DFT-PBEsol run on Mg2GeSiN4 [Pc], S substituting for N (site 1 of 4), 12.5% S (remark: doubtful: the moment doesn't fit the electron count, so bands are partly filled on this k-mesh) finished: total magnetization of the cell = 0.860 μB, maximum spin magnetic moment on a single atom = 0.101 μB
PBE+U run on ordered Mg0.25Zn0.75O [Cm], manganese at the zinc position (site 1 of 3), under -2.4% of biaxial strain in the (11-20) plane, 1 in 12 finished: total magnetization of the cell = 5.001 μB, maximum spin magnetic moment on a single atom = 4.548 μB
DFT-PBEsol run on Y2ZnSe4 spinel, zirconium at the yttrium position, 12.5% Zr (remark: doubtful) finished: total magnetization of the cell = 0.208 μB, maximum spin magnetic moment on a single atom = 0.048 μB
DFT-r2SCAN run on ordered In0.2Ga0.6Al0.2P [R3m], neutral gallium vacancy (site 1 of 3), 40-atom cell (remark: doubtful: the moment doesn't fit the electron count, so bands are partly filled on this k-mesh) finished: total magnetization of the cell = 1.178 μB, maximum spin magnetic moment on a single atom = 0.336 μB
DFT (LDA) run on vacancy-ordered double perovskite caesium hexachloroplatinate, neutral platinum vacancy, 36-atom cell finished: total magnetization of the cell = 4.002 μB, maximum spin magnetic moment on a single atom = 0.622 μB
DFT-PBEsol run on Fe3Al2Si3 [P-1], Bi substituting for Si (11-fold site), 1 in 12 finished: total magnetization of the cell = 0.996 μB, maximum spin magnetic moment on a single atom = 0.363 μB
HSEsol run on MgZn4O5 [Cm], N substituting for O (site 5 of 5), 6.67% N finished: total magnetization of the cell = 1 μB, maximum spin magnetic moment on a single atom = 0.415 μB
DFT-PBEsol run on calcium difluoride (CaF2) [Fm-3m], neutral calcium vacancy, 24-atom cell finished: total magnetization of the cell = 2 μB, maximum spin magnetic moment on a single atom = 0.182 μB